According to r2SCAN + transition-state theory with a kT/h prefactor, a Si DB backed by three Si atoms near the Si(001)/HfSiO4 interface (0.5 Å into the Si from interface 2, the lower (001) face of Si against HfSiO4, total charge 0, reaction: Si• + H2O → Si-OH + H) (remark: one path at one site in one model; the released atom ends up bonded, not free; an end point may not be fully relaxed; more than one step, with one saddle converged; the path dips below its start; not checked against measurements) has a common logarithm of the forward rate coefficient in s⁻¹, with zero-point correction, at 125 °C of 5.4 and a common logarithm of the forward rate coefficient in s⁻¹, with zero-point correction, at 400 °C of 8.7. According to HSE06 + transition-state theory with a kT/h prefactor, a Si dangling bond (backed by three Si, a centre of the Pb family) near the interface of SiO2 on (001)-oriented Si (0.9 Å into the Si from interface 1, total charge 0, reaction: Si• + H2 → Si-H + H) (remark: one path at one site in one model; the released atom ends up bonded, not free; this method missed its lab check) has a common logarithm of the forward rate coefficient in s⁻¹, with zero-point correction, at 125 °C of 7.8 and a common logarithm of the forward rate coefficient in s⁻¹, with zero-point correction, at 400 °C of 10.1.